H atom transfer from adsorbed CHNH to the Si-terminated C54-TiSi2(111) surface, leaving CNH* by harmonic transition-state theory on RPBE//rev-vdW-DF2 → log10 of the rate constant of the forward reaction in s⁻¹ at 200 °C -2.3, log10 of the rate constant of the forward reaction in s⁻¹ at 300 °C 0.4, log10 of the rate constant of the forward reaction in s⁻¹ at 400 °C 2.3
gas-phase dissociative electron attachment e⁻ + GeCl3(Me-amd) → GeCl3⁻ + Me-amd, Me-amd: N,N'-dimethylacetamidinato by B2GP-PLYP-D3(BJ)//ωB97X-D3(BJ) (remark: not checked against measurements) → thermodynamic threshold energy at 0 K -0.26 eV